Ta3W4N7 in P-6m2 / LDA (remark: doubtful: it includes the strain energy of another functional's geometry) / formation energy per atom: -0.94 eV atom⁻¹
ZrTa5Mo6 in Immm / PBEsol / formation energy per atom: -0.14 eV atom⁻¹
ZrSe2 (zirconium diselenide) in Pca21 / r²SCAN / formation energy per atom: -1.43 eV atom⁻¹
In3GaBP2As3 in C2 / r²SCAN / formation energy per atom: -0.21 eV atom⁻¹
NaLi5Te2F2 in I4/mmm / r²SCAN / formation energy per atom: -1.91 eV atom⁻¹
Mn3Al10 in P63/mmc / PBEsol / formation energy per atom: -0.25 eV atom⁻¹
Sc2Fe3Cu in P63/mmc / r2SCAN+rVV10 (remark: doubtful: it includes the strain energy of another functional's geometry) / formation energy per atom: -0.13 eV atom⁻¹
BaPbF6 (barium hexafluoroplumbate) in R-3 / PET-MAD-S 1.6 (machine-learned potential) / formation energy per atom: -3.00 eV atom⁻¹
Y6In3O2 in I4/mmm / r²SCAN / formation energy per atom: -1.51 eV atom⁻¹
Ta3NbRu4 in I4/mmm / MACE-MPA-0 (machine-learned potential) / formation energy per atom: -0.28 eV atom⁻¹
NbRhAl2 in P4/mmm / r2SCAN+D3(BJ)-ATM / formation energy per atom: -0.77 eV atom⁻¹
TaSnPtS6 in Cm / optB86b-vdW (remark: doubtful: it includes the strain energy of another functional's geometry) / formation energy per atom: -0.69 eV atom⁻¹
BiVO4 in C2 / PBEsol / formation energy per atom: -1.95 eV atom⁻¹
Pb3Hg3SeTe5 in Cm / LDA (remark: doubtful: it includes the strain energy of another functional's geometry) / formation energy per atom: -0.13 eV atom⁻¹
Ge3PO4F3 in P1 / SevenNet-l3i5 (machine-learned potential) / formation energy per atom: -1.93 eV atom⁻¹
GeSe (germanium monoselenide) in Imm2 / r²SCAN / formation energy per atom: -0.14 eV atom⁻¹; vs experiment: GeSe (Pnma): formation enthalpy = -50.3 kJ/mol (298.15 K, fluorine combustion calorimetry)
MgCdTe2 in Cm / PET-OMAD-S+D3(BJ) (machine-learned potential) / formation energy per atom: -0.51 eV atom⁻¹
HfNi6Zn in P-6m2 / HSE06 (remark: doubtful) / formation energy per atom: -0.23 eV atom⁻¹
Ta4NbMo5 in P4/mmm / r²SCAN / formation energy per atom: -0.19 eV atom⁻¹
B1 zinc(II) oxide / PBEsol / formation energy per atom: -1.38 eV atom⁻¹; vs experiment: ZnO (wurtzite, P63mc): formation enthalpy = -83.17 kcal/mol
CaNi3 in R-3m / SOGGA11 (remark: doubtful: it includes the strain energy of another functional's geometry) / formation energy per atom: -0.08 eV atom⁻¹
Zr8SnSi3Ge4 in Cm / r²SCAN / formation energy per atom: -0.85 eV atom⁻¹
In8P5As3 in Cm / PBEsol / formation energy per atom: -0.20 eV atom⁻¹
Mo3Cu in Pm-3n / HSE06 / formation energy per atom: 0.26 eV atom⁻¹